Crystal, Symmetry, System, Functional, Result, experiment
Hf3Zr3PtSb2 (hafnium zirconium platinum antimonide), P-62m, -1% biaxial strain in the (11-20) plane, r²SCAN, ε_zz (z normal to the (11-20) plane) 0.805 %, -
NbMoCo10, R-3, -, r2SCAN-L, magnetization M 0.94 μB per atom, -
cubic CdSe, F-43m, -, OFR2, calculated minimum direct band gap 0.748 eV, "band gap = 1.7 eV (sphalerite, 300 K, direct)"
La2RhIn4Pb2 intermetallic, I4/mmm, on the lattice of La2RhIn4Ge2, HSE06, mean density of states in a window of roughly ±0.2 eV centred on E_F 0.270 states/eV per atom, -
ordered Hg0.5Mg0.25Zn0.25Se, Ama2, -, PET-MAD-S 1.6 (machine-learned potential), transverse elastic wave velocity in the polycrystal 1.669 km/s; Debye temperature Θ_D from the average sound velocity 186.1 K, -
Pd5Ag2Te (palladium silver telluride), I4mm, -1.2% uniaxial strain along [001], HISS, calculated band-gap energy 0.00 eV, -
NaInAs (sodium indium arsenide), C2/m, +1% biaxial strain in the (001) plane, PBEsol, mean atomic volume 24.7 Å^3/atom, -
chalcopyrite MgSiAs2, I-42d, -1.5% biaxial strain in the (100) plane, SCAN, mean atomic volume 22.9 Å^3/atom, -
Mn3Fe3Ga2 intermetallic, Pmmm, -, PBEsol, reflectance R at λ = 589 nm 61.54 %; optical constant n at 589 nm 2.951; optical constant n at 193 nm 1.518, -
Pd2PtAuZn, Cmcm, -, PET-OMat-S (machine-learned potential), E_f -0.26 eV atom⁻¹, -
Ba2Pt2Pd2Sb3, I-4m2, -, OFR2, mean atomic volume 25.0 Å^3/atom, -
Nb12MoW3, I4/mmm, -1% biaxial strain in the (001) plane, MACE-MPA-0 (machine-learned potential), elastic strain energy 4.198 meV/atom; direction-averaged in-plane stress σ_ip (positive for tension) -3.892 GPa, -